DFT results

[LAK on r²SCAN geometries] InGaZnO₄ in the amorphous phase, O atom (bonded to 1 In, 1 Ga and 1 Zn; to 1 In, 1 Ga and 2 Zn without the defect; 3.37 Å from the defect) at interstitial H (charge -1; as a hydroxyl; nearest metals Zn at 2.3 Å, Zn at 2.5 Å, Ga at 2.6 Å, Zn at 2.6 Å and Ga at 2.7 Å) (remark: such values missed their lab check; a learned potential made the glass; metals trap two of the electrons, and in HSE06 such forms are almost never as stable as charge +1): quadrupole coupling C_Q of ¹⁷O = 4.76 MHz